DFT results

SevenNet-l3i5 (machine-learned potential) gives monoclinic NbO8TiV2 in No. 10 (7.5 GPa) a V/N of 11 Å³/atom.
MACE-MPA-0 (machine-learned potential) gives In3Ga2N2As3 in Cm a frequency of the lowest Γ-point optical mode (negative values denote imaginary frequencies) of 50.21 cm-1.
MS0 predicts that tetragonal Al3Co3Ni2Ti2 in No. 99 has a net magnetization of 0.4 μ_B/atom.
HSE06 gives CaEuMg4Cu4 in P-1 a computed E_gap of 0.0 eV.